Simulation summary

At the DFT (r2SCAN) level, CaPtH₄ (Immm) shows a theoretical band gap of 1.5 eV.
At the LDA (VWN) level, LuOF (P21/c) shows a theoretical band gap of 4.5 eV.
At the DFT (LDA) level, MgZrCo (Cmcm) shows a theoretical band gap of 0.0 eV.
At the AM05 level, TaSn₂ (I4/mcm) shows a theoretical band gap of 0.0 eV.
At the GW (G0W0 from HSE06) level, NaAlSe₂ (I4/mcm) shows a theoretical band gap of 4.0 eV.
At the DFT (r2SCAN) level, BaAuO2 (C2/m) (on the lattice of CaAuO2) shows a theoretical band gap of 1.0 eV.
At the rMS-RPBEl level, AsSeBr (P6₃mc) shows a theoretical band gap of 1.2 eV.
According to hybrid DFT (HSE06), Ga₂AlNAs₂ (I4̄m2) (at 10 GPa) has a theoretical band gap of 0.9 eV.
According to LMBJ, Al2GaP3 (R3) has a theoretical band gap of 2.4 eV.
According to optB88-vdW, Ga₃AlNSb₃ (Pm) has a theoretical band gap of 0.0 eV.
According to r²SCANh, Li₂Zn₂AsP (Cm) has a theoretical band gap of 1.9 eV.
According to r²SCAN50, MgCu₂GeSeTe₃ (Cm) has a theoretical band gap of 3.2 eV.